Calculated properties

AcBa2IN2 (Pc, #7), no spin
functional: r2SCAN+rVV10
calculated Eg^dir: 1.14 eV

Ba3Cl2O5W (Imm2, #44)
functional: r2SCAN+rVV10
calculated Eg^dir: 3.84 eV

BrFPt (P3m1, #156)
functional: r2SCAN+rVV10
calculated Eg^dir: 1.63 eV

CuNaS (Cmcm, #63)
functional: hybrid DFT (HSE06)
calculated Eg^dir: 3.31 eV